Calculated properties

At the mBJ level, CuPN2 in I-42d shows an effective mass of electrons of 0.43 m0. Experimentally, unstrained CrS (C2/c) has an ordered moment of 3.4 μB (for Cr, 77 K). At the DFT (r2SCAN) level, NiAs-type CrS in P63/mmc (on the lattice of NbS) shows a DOS near EF (about ±0.2 eV) of 0.499 states/eV per atom, a Fermi-surface average of vF of 3.202 10⁵ m/s, a spin polarisation of the electronic states near the Fermi level of 38.94 % and a largest atomic spin magnetic moment of 3.436 μB. At the DFT (PBEsol) level, TaV₂ in Cmmm shows a formation energy per atom of 0.04 eV atom⁻¹. At the optPBE-vdW level, ordered Ti₁.₅Hf₁.₅C₂ in P3m1 shows a V/N of 14.1 A^3/atom. In experiments on unstrained UAs2 (tetragonal, P4/nmm), the ordered moment is 1.6 μB (for U, neutron diffraction). According to DFT-LDA, uranium diarsenide in Pnma (+3.6% biaxial strain in the (100) plane) has a DOS near EF (about ±0.4 eV) of 2.096 states/eV per atom, a spin polarisation of the electronic states near the Fermi level of 75.70 % and a largest atomic spin magnetic moment of 1.728 μB. At the r2SCAN+D3(BJ) level, COTe in R3m shows an elastic stiffness coefficient c33 of 31.26 GPa, an elastic stiffness coefficient c44 of 3.02 GPa and a ν_VRH of 0.235. According to PET-OMAD-S (machine-learned potential), Pt₅Zn₃ in Pbam (on the lattice of Pt5Al3) has a GH of 60.64 GPa, a Young's modulus E in the Hill approximation of 164.9 GPa, a ν_VRH of 0.360, an isotropic aggregate VP of 4.044 km s⁻¹, a shear sound speed (polycrystalline) of 1.892 km s⁻¹ and a Debye characteristic temperature from elastic data of 261.0 K. According to DFT (r2SCAN), BCGa₂Nb₄ in P3̄m1 has a density of 7.500 g/cm³ and an average distance from each atom to its closest neighbor of 2.364 Å.